When H3Li3MoO3 (R3) is calculated with MACE-MPA-0 (machine-learned potential) (remark: doubtful: it relaxed to a cell whose proportions differ from the given one's by over 8%), the average volume per atom is 11.2 A^3/atom.
When CoHf3Sb2Zr3 (P-62m) is calculated with PET-OMat-S (machine-learned potential), the average volume per atom is 21.1 A^3/atom.